DFT results

Compound	Space group	Theory	Remark	DOS within ~0.2 eV of EF [states/eV per atom]
hexagonal CoMn₃	P6₃/mmc	HSE06	doubtful: a missing or small moment may come from starting with too little spin, or none	0.793